Calculated properties

According to PET-MAD-S 1.6 (machine-learned potential), TaNbCuAl3 [R3m] (-2% uniaxial strain along [1-100]) has an energy relative to the unstrained cell of 5.152 meV/atom and a uniaxial stress, positive in tension of -5.694 GPa.
At the mBEEF level, Pb5S2Se3 [I4/mmm] (-1.5% biaxial strain in the (001) plane) shows an energy relative to the unstrained cell of 6.013 meV/atom and a mean in-plane stress, positive in tension of -2.188 GPa.
At the GGA-PBEsol level, Ba3SrTa2O9 [P-3m1] (-1.2% biaxial strain in the (10-10) plane) shows an energy relative to the unstrained cell of 2.419 meV/atom and a mean in-plane stress, positive in tension of -2.102 GPa.
At the r²SCAN level, Tl2H2I3Br [Fmm2] (+0.5% biaxial strain in the (001) plane) shows an energy relative to the unstrained cell of 0.141 meV/atom and a mean in-plane stress, positive in tension of 0.136 GPa.
According to PET-MAD-S 1.6+D3(BJ) (machine-learned potential), H6O2ICl [R3m] (-1% biaxial strain in the (0001) plane) has an energy relative to the unstrained cell of 0.296 meV/atom and a mean in-plane stress, positive in tension of -0.341 GPa.
According to PET-OMat-S (machine-learned potential), ferroelectric LiNbO3 [R3c] (-1% biaxial strain in the (0001) plane) has an energy relative to the unstrained cell of 1.335 meV/atom and a mean in-plane stress, positive in tension of -2.020 GPa.
At the SevenNet-0 (machine-learned potential) level, Ba2N2H [C2/c] (-1% biaxial strain in the (001) plane) shows an energy relative to the unstrained cell of 0.787 meV/atom and a mean in-plane stress, positive in tension of -0.607 GPa.
At the r²SCAN level, wurtzite InP [P63mc] (+0.75% uniaxial strain along [1-100]) shows an energy relative to the unstrained cell of 0.421 meV/atom and a uniaxial stress, positive in tension of 0.717 GPa.